wurtzite AlN (space group P63mc), interstitial Mn, charge +1, no free-carrier scattering, 1e20 defects/cm³
functional: HSE06 (partly with r²SCAN force constants) + T-matrix and Boltzmann transport
remark: the same calculation in r2SCAN missed its lab check on dopants that give free carriers; the defect's scattering is probably a little low
mean phonon-defect scattering rate τ⁻¹ at a frequency of 2 THz: 0.67 ns⁻¹
mean phonon-defect scattering rate τ⁻¹ at a frequency of 3 THz: 3.6 ns⁻¹
mean phonon-defect scattering rate τ⁻¹ at a frequency of 4 THz: 12 ns⁻¹
mean phonon-defect scattering rate τ⁻¹ at a frequency of 6 THz: 55 ns⁻¹
mean phonon-defect scattering rate τ⁻¹ at a frequency of 8 THz: 99 ns⁻¹
mean phonon-defect scattering rate τ⁻¹ at a frequency of 12 THz: 120 ns⁻¹

cubic BAs (space group F-43m), N on As's site, charge -1, 1 unpaired electron, N relaxed off the site, no free-carrier scattering, 1e20 defects/cm³
functional: HSE06 (partly with r²SCAN force constants) + T-matrix and Boltzmann transport
remark: the same calculation in r2SCAN missed its lab check on dopants that give free carriers; leaves out scattering by the defect's spin or reorientation; from a small supercell, whose images affect the defect strongly
mean phonon-defect scattering rate τ⁻¹ at a frequency of 1.5 THz: 0.47 ns⁻¹
mean phonon-defect scattering rate τ⁻¹ at a frequency of 2 THz: 1.5 ns⁻¹
mean phonon-defect scattering rate τ⁻¹ at a frequency of 3 THz: 8.7 ns⁻¹
mean phonon-defect scattering rate τ⁻¹ at a frequency of 4 THz: 37 ns⁻¹
mean phonon-defect scattering rate τ⁻¹ at a frequency of 6 THz: 65 ns⁻¹
mean phonon-defect scattering rate τ⁻¹ at a frequency of 8 THz: 81 ns⁻¹

3C-SiC (space group F-43m), Cr on C's site, charge +1, 3 unpaired electrons, Cr relaxed off the site, like an interstitial beside a vacancy, no free-carrier scattering, 1e20 defects/cm³
functional: PBEsol (partly with r²SCAN force constants) + T-matrix and Boltzmann transport
remark: the same calculation in r2SCAN missed its lab check on dopants that give free carriers; the defect's scattering is probably a little low; leaves out scattering by the defect's spin or reorientation
mean phonon-defect scattering rate τ⁻¹ at a frequency of 2 THz: 4.0 ns⁻¹
mean phonon-defect scattering rate τ⁻¹ at a frequency of 3 THz: 380 ns⁻¹
mean phonon-defect scattering rate τ⁻¹ at a frequency of 4 THz: 35 ns⁻¹
mean phonon-defect scattering rate τ⁻¹ at a frequency of 6 THz: 160 ns⁻¹
mean phonon-defect scattering rate τ⁻¹ at a frequency of 8 THz: 210 ns⁻¹
mean phonon-defect scattering rate τ⁻¹ at a frequency of 12 THz: 180 ns⁻¹

MgO (space group Fm-3m, #225), Sc replacing Mg, +1 charge state, 1 × 10²⁰ defects per cm³, excluding phonon scattering by free carriers
functional: PBEsol (partly with r²SCAN force constants) + T-matrix and Boltzmann transport
remark: the same calculation in r2SCAN missed its lab check on dopants that give free carriers; the defect's scattering is probably a little low
mean phonon-defect scattering rate τ⁻¹ at a frequency of 2 THz: 0.074 ns⁻¹
mean phonon-defect scattering rate τ⁻¹ at a frequency of 3 THz: 0.28 ns⁻¹
mean phonon-defect scattering rate τ⁻¹ at a frequency of 4 THz: 0.93 ns⁻¹
mean phonon-defect scattering rate τ⁻¹ at a frequency of 6 THz: 20 ns⁻¹
mean phonon-defect scattering rate τ⁻¹ at a frequency of 8 THz: 60 ns⁻¹
mean phonon-defect scattering rate τ⁻¹ at a frequency of 12 THz: 120 ns⁻¹

AlSb (space group F-43m, #216), Si replacing Al, +1 charge state, 1 × 10²⁰ defects per cm³, excluding phonon scattering by free carriers
functional: r²SCAN + T-matrix and Boltzmann transport
remark: this method missed its lab check on dopants that give free carriers; the defect's scattering is probably a little low
mean phonon-defect scattering rate τ⁻¹ at a frequency of 0.5 THz: 0.0040 ns⁻¹
mean phonon-defect scattering rate τ⁻¹ at a frequency of 1 THz: 0.095 ns⁻¹
mean phonon-defect scattering rate τ⁻¹ at a frequency of 1.5 THz: 1.8 ns⁻¹
mean phonon-defect scattering rate τ⁻¹ at a frequency of 2 THz: 12 ns⁻¹
mean phonon-defect scattering rate τ⁻¹ at a frequency of 3 THz: 16 ns⁻¹

C (space group Fd-3m, #227), substitutional Pt dopant, defect conc. 1E20/cm3, q = -1, 3 unpaired e⁻, excl. free-carrier scattering
functional: HSE06 (partly with r²SCAN force constants) + T-matrix and Boltzmann transport
remark: the same calculation in r2SCAN missed its lab check on dopants that give free carriers; leaves out scattering by the defect's spin or reorientation; from a small supercell, whose images affect the defect strongly
mean phonon-defect scattering rate τ⁻¹ at a frequency of 4 THz: 150 ns⁻¹
mean phonon-defect scattering rate τ⁻¹ at a frequency of 6 THz: 140 ns⁻¹
mean phonon-defect scattering rate τ⁻¹ at a frequency of 8 THz: 47 ns⁻¹
mean phonon-defect scattering rate τ⁻¹ at a frequency of 12 THz: 46 ns⁻¹
mean phonon-defect scattering rate τ⁻¹ at a frequency of 16 THz: 110 ns⁻¹
mean phonon-defect scattering rate τ⁻¹ at a frequency of 24 THz: 120 ns⁻¹

diamond cubic Si (space group Fd-3m), Ag on Si's site, charge +1, no free-carrier scattering, 1e20 defects/cm³
functional: r²SCAN + T-matrix and Boltzmann transport
remark: this method missed its lab check on dopants that give free carriers; rough, as its electronic state depends on the k-points; sensitive to a small gap between the defect's levels
mean phonon-defect scattering rate τ⁻¹ at a frequency of 1 THz: 4.2 ns⁻¹
mean phonon-defect scattering rate τ⁻¹ at a frequency of 1.5 THz: 470 ns⁻¹
mean phonon-defect scattering rate τ⁻¹ at a frequency of 2 THz: 190 ns⁻¹
mean phonon-defect scattering rate τ⁻¹ at a frequency of 3 THz: 290 ns⁻¹
mean phonon-defect scattering rate τ⁻¹ at a frequency of 4 THz: 160 ns⁻¹
mean phonon-defect scattering rate τ⁻¹ at a frequency of 6 THz: 150 ns⁻¹

β-Si$_3$N$_4$, Be replacing Si, -2 charge state, 1 × 10²⁰ defects per cm³, excluding phonon scattering by free carriers
functional: PBEsol (partly with r²SCAN force constants) + T-matrix and Boltzmann transport
remark: the same calculation in r2SCAN missed its lab check on dopants that give free carriers; the defect's scattering is probably a little low; the change in the bonds probably reaches beyond the atoms calculated; this method makes the pure crystal's conductivity far too high
mean phonon-defect scattering rate τ⁻¹ at a frequency of 2 THz: 0.18 ns⁻¹
mean phonon-defect scattering rate τ⁻¹ at a frequency of 3 THz: 1.2 ns⁻¹
mean phonon-defect scattering rate τ⁻¹ at a frequency of 4 THz: 1.8 ns⁻¹
mean phonon-defect scattering rate τ⁻¹ at a frequency of 6 THz: 14 ns⁻¹
mean phonon-defect scattering rate τ⁻¹ at a frequency of 8 THz: 45 ns⁻¹
mean phonon-defect scattering rate τ⁻¹ at a frequency of 12 THz: 60 ns⁻¹

alpha-Al$_2$O$_3$ (space group R-3c, #167), interstitial Mg, +2 charge state, 1 × 10²⁰ defects per cm³, excluding phonon scattering by free carriers
functional: r²SCAN + T-matrix and Boltzmann transport
remark: this method missed its lab check on dopants that give free carriers; the defect's scattering is probably a little low
mean phonon-defect scattering rate τ⁻¹ at a frequency of 2 THz: 0.69 ns⁻¹
mean phonon-defect scattering rate τ⁻¹ at a frequency of 3 THz: 3.6 ns⁻¹
mean phonon-defect scattering rate τ⁻¹ at a frequency of 4 THz: 12 ns⁻¹
mean phonon-defect scattering rate τ⁻¹ at a frequency of 6 THz: 110 ns⁻¹
mean phonon-defect scattering rate τ⁻¹ at a frequency of 8 THz: 180 ns⁻¹
mean phonon-defect scattering rate τ⁻¹ at a frequency of 12 THz: 190 ns⁻¹

corundum-type Ga$_2$O$_3$, Ta replacing Ga, +2 charge state, 1 × 10²⁰ defects per cm³, excluding phonon scattering by free carriers
functional: HSE06 (partly with r²SCAN force constants) + T-matrix and Boltzmann transport
remark: the same calculation in r2SCAN missed its lab check on dopants that give free carriers; the defect's scattering is probably a little low
mean phonon-defect scattering rate τ⁻¹ at a frequency of 1.5 THz: 2.7 ns⁻¹
mean phonon-defect scattering rate τ⁻¹ at a frequency of 2 THz: 15 ns⁻¹
mean phonon-defect scattering rate τ⁻¹ at a frequency of 3 THz: 180 ns⁻¹
mean phonon-defect scattering rate τ⁻¹ at a frequency of 4 THz: 100 ns⁻¹
mean phonon-defect scattering rate τ⁻¹ at a frequency of 6 THz: 99 ns⁻¹
mean phonon-defect scattering rate τ⁻¹ at a frequency of 8 THz: 150 ns⁻¹

zinc-blende GeSi (space group F-43m), Ru on Ge's site, ordered model, neutral, 1e20 defects/cm³
functional: PBEsol (partly with r²SCAN force constants) + T-matrix and Boltzmann transport
remark: the same calculation in r2SCAN missed its lab check; from a small supercell, whose images affect the defect strongly; the real, disordered material conducts heat much less well
mean phonon-defect scattering rate τ⁻¹ at a frequency of 0.5 THz: 0.011 ns⁻¹
mean phonon-defect scattering rate τ⁻¹ at a frequency of 1 THz: 0.18 ns⁻¹
mean phonon-defect scattering rate τ⁻¹ at a frequency of 1.5 THz: 0.96 ns⁻¹
mean phonon-defect scattering rate τ⁻¹ at a frequency of 2 THz: 9.1 ns⁻¹
mean phonon-defect scattering rate τ⁻¹ at a frequency of 3 THz: 50 ns⁻¹
mean phonon-defect scattering rate τ⁻¹ at a frequency of 4 THz: 47 ns⁻¹

zinc-blende GaAs (space group F-43m, #216), interstitial B, +1 charge state, 1 × 10²⁰ defects per cm³, excluding phonon scattering by free carriers
functional: r²SCAN + T-matrix and Boltzmann transport
remark: this method missed its lab check on dopants that give free carriers; the defect's scattering is probably a little low
mean phonon-defect scattering rate τ⁻¹ at a frequency of 0.5 THz: 0.046 ns⁻¹
mean phonon-defect scattering rate τ⁻¹ at a frequency of 1 THz: 1.3 ns⁻¹
mean phonon-defect scattering rate τ⁻¹ at a frequency of 1.5 THz: 38 ns⁻¹
mean phonon-defect scattering rate τ⁻¹ at a frequency of 2 THz: 80 ns⁻¹
mean phonon-defect scattering rate τ⁻¹ at a frequency of 3 THz: 61 ns⁻¹
mean phonon-defect scattering rate τ⁻¹ at a frequency of 4 THz: 56 ns⁻¹

monoclinic HfO$_2$, Fe replacing Hf, defect conc. 1E20/cm3, q = -1, 5 unpaired e⁻, excl. free-carrier scattering
functional: HSE06 (partly with r²SCAN force constants) + T-matrix and Boltzmann transport
remark: the same calculation in r2SCAN missed its lab check on dopants that give free carriers; the defect's scattering is probably a little low; leaves out scattering by the defect's spin or reorientation; the host's anharmonic force constants fit less well than usual
mean phonon-defect scattering rate τ⁻¹ at a frequency of 1.5 THz: 4.0 ns⁻¹
mean phonon-defect scattering rate τ⁻¹ at a frequency of 2 THz: 16 ns⁻¹
mean phonon-defect scattering rate τ⁻¹ at a frequency of 3 THz: 34 ns⁻¹
mean phonon-defect scattering rate τ⁻¹ at a frequency of 4 THz: 35 ns⁻¹
mean phonon-defect scattering rate τ⁻¹ at a frequency of 6 THz: 40 ns⁻¹
mean phonon-defect scattering rate τ⁻¹ at a frequency of 8 THz: 77 ns⁻¹

hexagonal GaN, Nb replacing Ga, +2 charge state, 1 × 10²⁰ defects per cm³, excluding phonon scattering by free carriers
functional: PBEsol (partly with r²SCAN force constants) + T-matrix and Boltzmann transport
remark: the same calculation in r2SCAN missed its lab check on dopants that give free carriers; the defect's scattering is probably a little low; from a small supercell, whose images affect the defect strongly
mean phonon-defect scattering rate τ⁻¹ at a frequency of 1 THz: 0.066 ns⁻¹
mean phonon-defect scattering rate τ⁻¹ at a frequency of 1.5 THz: 0.34 ns⁻¹
mean phonon-defect scattering rate τ⁻¹ at a frequency of 2 THz: 1.1 ns⁻¹
mean phonon-defect scattering rate τ⁻¹ at a frequency of 3 THz: 5.8 ns⁻¹
mean phonon-defect scattering rate τ⁻¹ at a frequency of 4 THz: 31 ns⁻¹
mean phonon-defect scattering rate τ⁻¹ at a frequency of 6 THz: 32 ns⁻¹

bixbyite In$_2$O$_3$ (space group Ia-3, #206), S replacing O, neutral, defect concentration 1 × 10²⁰ cm⁻³
functional: HSE06 (partly with r²SCAN force constants) + T-matrix and Boltzmann transport
remark: the same calculation in r2SCAN missed its lab check
mean phonon-defect scattering rate τ⁻¹ at a frequency of 0.5 THz: 0.021 ns⁻¹
mean phonon-defect scattering rate τ⁻¹ at a frequency of 1 THz: 0.33 ns⁻¹
mean phonon-defect scattering rate τ⁻¹ at a frequency of 1.5 THz: 1.9 ns⁻¹
mean phonon-defect scattering rate τ⁻¹ at a frequency of 2 THz: 9.1 ns⁻¹
mean phonon-defect scattering rate τ⁻¹ at a frequency of 3 THz: 55 ns⁻¹
mean phonon-defect scattering rate τ⁻¹ at a frequency of 4 THz: 58 ns⁻¹

wurtzite ZnO (space group P6$_3$mc, #186), P replacing O, -1 charge state, 1 × 10²⁰ defects per cm³, excluding phonon scattering by free carriers
functional: HSE06 (partly with r²SCAN force constants) + T-matrix and Boltzmann transport
remark: the same calculation in r2SCAN missed its lab check on dopants that give free carriers; the defect's scattering is probably a little low; the change in the bonds probably reaches beyond the atoms calculated; the longest shear waves are probably too slow
mean phonon-defect scattering rate τ⁻¹ at a frequency of 0.5 THz: 0.034 ns⁻¹
mean phonon-defect scattering rate τ⁻¹ at a frequency of 1 THz: 0.56 ns⁻¹

monoclinic ZrO2 (space group P21/c), Zn on Zr's site, charge -2, no free-carrier scattering, 1e20 defects/cm³
functional: PBEsol (partly with r²SCAN force constants) + T-matrix and Boltzmann transport
remark: the same calculation in r2SCAN missed its lab check on dopants that give free carriers; the defect's scattering is probably a little low; the host's anharmonic force constants fit less well than usual
mean phonon-defect scattering rate τ⁻¹ at a frequency of 1.5 THz: 7.7 ns⁻¹
mean phonon-defect scattering rate τ⁻¹ at a frequency of 2 THz: 34 ns⁻¹
mean phonon-defect scattering rate τ⁻¹ at a frequency of 3 THz: 130 ns⁻¹
mean phonon-defect scattering rate τ⁻¹ at a frequency of 4 THz: 110 ns⁻¹
mean phonon-defect scattering rate τ⁻¹ at a frequency of 6 THz: 120 ns⁻¹
mean phonon-defect scattering rate τ⁻¹ at a frequency of 8 THz: 130 ns⁻¹

zinc-blende InP (space group F-43m), Pt on In's site, charge -1, no free-carrier scattering, 1e20 defects/cm³
functional: r²SCAN + T-matrix and Boltzmann transport
remark: this method missed its lab check on dopants that give free carriers; the defect's scattering is probably a little low; rough, as its electronic state depends on the k-points
mean phonon-defect scattering rate τ⁻¹ at a frequency of 0.5 THz: 0.13 ns⁻¹
mean phonon-defect scattering rate τ⁻¹ at a frequency of 1 THz: 4.5 ns⁻¹
mean phonon-defect scattering rate τ⁻¹ at a frequency of 1.5 THz: 78 ns⁻¹
mean phonon-defect scattering rate τ⁻¹ at a frequency of 2 THz: 56 ns⁻¹
mean phonon-defect scattering rate τ⁻¹ at a frequency of 3 THz: 39 ns⁻¹

zinc-blende GaP, interstitial Zn, +2 charge state, 1 × 10²⁰ defects per cm³, excluding phonon scattering by free carriers
functional: PBEsol (partly with r²SCAN force constants) + T-matrix and Boltzmann transport
remark: the same calculation in r2SCAN missed its lab check on dopants that give free carriers; the defect's scattering is probably a little low
mean phonon-defect scattering rate τ⁻¹ at a frequency of 0.5 THz: 0.014 ns⁻¹
mean phonon-defect scattering rate τ⁻¹ at a frequency of 1 THz: 0.37 ns⁻¹
mean phonon-defect scattering rate τ⁻¹ at a frequency of 1.5 THz: 4.8 ns⁻¹
mean phonon-defect scattering rate τ⁻¹ at a frequency of 2 THz: 76 ns⁻¹
mean phonon-defect scattering rate τ⁻¹ at a frequency of 3 THz: 60 ns⁻¹

ZB InAs, interstitial Si, +2 charge state, 1 × 10²⁰ defects per cm³, excluding phonon scattering by free carriers
functional: PBEsol (partly with r²SCAN force constants) + T-matrix and Boltzmann transport
remark: the same calculation in r2SCAN missed its lab check on dopants that give free carriers; the defect's scattering is probably a little low; the host's gap nearly or wholly closes in this functional
mean phonon-defect scattering rate τ⁻¹ at a frequency of 0.5 THz: 0.037 ns⁻¹
mean phonon-defect scattering rate τ⁻¹ at a frequency of 1 THz: 4.1 ns⁻¹
mean phonon-defect scattering rate τ⁻¹ at a frequency of 1.5 THz: 65 ns⁻¹
mean phonon-defect scattering rate τ⁻¹ at a frequency of 2 THz: 78 ns⁻¹

ZnInGaO4 (space group R3m), Li on Zn's site, ordered model, charge -1, no free-carrier scattering, 1e20 defects/cm³
functional: r²SCAN + T-matrix and Boltzmann transport
remark: this method missed its lab check on dopants that give free carriers; the defect's scattering is probably a little low; the real, disordered material conducts heat much less well
mean phonon-defect scattering rate τ⁻¹ at a frequency of 0.5 THz: 0.0057 ns⁻¹
mean phonon-defect scattering rate τ⁻¹ at a frequency of 1 THz: 0.098 ns⁻¹
mean phonon-defect scattering rate τ⁻¹ at a frequency of 1.5 THz: 0.52 ns⁻¹
mean phonon-defect scattering rate τ⁻¹ at a frequency of 2 THz: 2.0 ns⁻¹
mean phonon-defect scattering rate τ⁻¹ at a frequency of 3 THz: 24 ns⁻¹
mean phonon-defect scattering rate τ⁻¹ at a frequency of 4 THz: 39 ns⁻¹

BN (space group F-43m, #216), La replacing B, neutral, defect concentration 1 × 10²⁰ cm⁻³
functional: HSE06 (partly with r²SCAN force constants) + T-matrix and Boltzmann transport
remark: the same calculation in r2SCAN missed its lab check; from a small supercell, whose images affect the defect strongly
mean phonon-defect scattering rate τ⁻¹ at a frequency of 3 THz: 10 ns⁻¹
mean phonon-defect scattering rate τ⁻¹ at a frequency of 4 THz: 310 ns⁻¹
mean phonon-defect scattering rate τ⁻¹ at a frequency of 6 THz: 130 ns⁻¹
mean phonon-defect scattering rate τ⁻¹ at a frequency of 8 THz: 69 ns⁻¹
mean phonon-defect scattering rate τ⁻¹ at a frequency of 12 THz: 99 ns⁻¹
mean phonon-defect scattering rate τ⁻¹ at a frequency of 16 THz: 140 ns⁻¹

diamond-cubic Ge (space group Fd-3m, #227), substitutional Ta dopant, defect conc. 1E20/cm3, q = -1, 2 unpaired e⁻, excl. free-carrier scattering
functional: HSE06 (partly with r²SCAN force constants) + T-matrix and Boltzmann transport
remark: the same calculation in r2SCAN missed its lab check on dopants that give free carriers; leaves out scattering by the defect's spin or reorientation; from a small supercell, whose images affect the defect strongly
mean phonon-defect scattering rate τ⁻¹ at a frequency of 0.5 THz: 0.099 ns⁻¹
mean phonon-defect scattering rate τ⁻¹ at a frequency of 1 THz: 2.1 ns⁻¹
mean phonon-defect scattering rate τ⁻¹ at a frequency of 1.5 THz: 31 ns⁻¹
mean phonon-defect scattering rate τ⁻¹ at a frequency of 2 THz: 180 ns⁻¹
mean phonon-defect scattering rate τ⁻¹ at a frequency of 3 THz: 76 ns⁻¹
mean phonon-defect scattering rate τ⁻¹ at a frequency of 4 THz: 20 ns⁻¹